First-principles data

Formula & Space group & Case & Functional & Remark & Result \\
\hline
amorphous Ga-Zn-O with Ga:Zn = 2:1 & - & O atom (bonded to 2 Ga and 1 Zn; to 2 Ga and 2 Zn without the defect; 3.46 Å from the defect) at interstitial H (charge -1; as H on metal; nearest metals Ga at 1.5 Å, Ga at 3.3 Å, Zn at 3.3 Å, Ga at 3.3 Å and Ga at 3.4 Å) & HSE06 on r²SCAN geometries & such values missed their lab check; a learned potential made the glass; usually not the lowest form at this charge; includes a lasting rearrangement of the glass & quadrupole coupling C_Q of ¹⁷O 6.57 MHz \\
4H-SiC & P63mc & As on Si's site next to Mg on Si's site, 4H polytype, charge +1, spin 1, on the hexagonal site of Si and the quasi-cubic site of Si, about Cs symmetry, nucleus: Si with 4 C at 1.85 to 1.88 Å, 1.85 Å from the atom with the most spin, mean of 2 alike & DD-PBE0 on HSE06 geometries & the isotropic part lacks core polarization & isotropic ²⁹Si hyperfine coupling a 12.7 MHz; axial ²⁹Si hyperfine coupling b (A∥ = a + 2b) -0.41 MHz \\
splitting of HCOOH* into HCO* and OH* on the (0001) face of ruthenium with preadsorbed chlorine at 5.9 × 10¹⁴ cm⁻² & - & slab cell with a surface area of 1.02 nm² & RPBE//rev-vdW-DF2 & not checked against measurements & reaction energy (each species adsorbed separately) 0.42 eV \\
threefold-coordinated Ge with two Si and one Ge neighbours and an unpaired dangling bond, near SiO2 on relaxed Si0.5Ge0.5(001) & - & 0.5 Å into the Si0.5Ge0.5 from interface 2, total charge 0, reaction: Ge-H + H2O → Ge-OH + H2 & r²SCAN+rVV10 & one path at one site in one model; not checked against measurements & forward barrier 2.18 eV \\
the gas-phase ion-pair formation e⁻ + TiCl3(Me-amd) → TiCl3⁻ + Me-amd⁺ (rearranged) + e⁻ & - & Me-amd: N,N'-dimethylacetamidinato & r²SCAN-D4//ωB97X-D3(BJ) & not checked against measurements & thermochemical threshold energy at 0 K 10.06 eV \\
clean Si0.5Ge0.5(100)-p(2×2) with buckled dimers & - & C atom (in C8H13Pt; bonded to H and 2 C, and to Si of the surface) of reacted Pt(MeCp)Me3 (split into C8H13Pt (on Ge and Si) and CH3 (on Si)), adsorbate coverage of 0.82 per nm² & PBEsol ΔSCF on r²SCAN+rVV10 geometries & not checked against measurements; one random arrangement of the alloy; other products may be lower & core-level C 1s binding-energy shift (relative to C bonded to H, 2 C and Pt in gaseous Pt(MeCp)Me3, a mean over 2 such atoms) -0.92 eV \\
amorphous SiO2 with 4.1 OH per nm² & - & Al atom (in AlBr; bonded to Br, and to 3 O of the surface) of the adsorbed product of the step O-H* + O-AlBr2* → (O)2AlBr* + HBr (earlier: AlBr3 monomer binds at O-H and loses Br as HBr), coverage 0.69 per nm² & r²SCAN ΔSCF on r²SCAN+rVV10 geometries & its lab check passed, but had no case like this; one small patch, and a learned potential made the glass; the surface is metastable, as it has a lower form; its calibration, in a metal, may not carry over; the product may have lower forms & core-level Al 2p3/2 binding energy (from the vacuum level of the adsorbate-free surface, calibrated to one measured line) 80.91 eV \\
breaking of the H–I bond of surface-bound HI, giving H* and I*, on Mo(321) predosed to 6.3 I per nm² & - & slab cell with a surface area of 1.11 nm² & harmonic transition-state theory on optB88-vdW//rev-vdW-DF2 & the same calculation in rev-vdW-DF2 missed its lab check on clean surfaces' barriers; any barrier to entering the layer is left out & log10 of the reaction probability per collision from the gas (300 °C, if the layer doesn't block it) 0.0 \\